crystal	symmetry	system	theory	remark	result	experiment
Na4GaCl5	C2/m	+2% biaxial strain in the (001) plane	GGA-PBEsol	-	electron effective mass 0.85 m_e	-
In2S2Te	R3m	-2.25% uniaxial strain along [0001], other dimensions held	LDA	-	density of states within about 0.2 eV of the Fermi level 0.252 states/eV per atom	-
Rb₂TlAs	Amm2, no. 38	-	r²SCAN	-	density 4.668 g/cm³; mean distance to the nearest neighbour 3.223 Å; lattice constant a 4.418 Å; lattice constant b 5.450 Å; lattice constant c 13.30 Å; mean distance from the Rb site to its 15 nearest neighbours 4.135 Å	-
InSiTe₃	-	sheet	r²SCAN	-	electron affinity 4.39 eV	-
ErAgTe2	P-421m	at 2 GPa	GGA-PBEsol	doubtful	density of states within about 0.2 eV of the Fermi level 1.641 states/eV per atom	-
Fe3CoSi4	R3	+3.6% biaxial strain in the (0001) plane	MACE-MPA-0 (machine-learned potential)	-	energy relative to the unstrained cell 32.08 meV/atom; mean in-plane stress, positive in tension 12.35 GPa	-
FeRhPd₂	P4/mmm, no. 123	on the lattice of FeRhNi2	r²SCAN	-	longitudinal speed of sound in a polycrystal 7.189 km/s; transverse speed of sound in a polycrystal 3.530 km/s; elastic Debye temperature 517.1 K	-
iron carbide	P6₃22, no. 182	-	MS0	-	magnetic moment 1.61 μB/atom	Fe3C (cementite, Pnma): saturation moment per atom 1.2 μB (291 K, average per Fe atom at 18 C)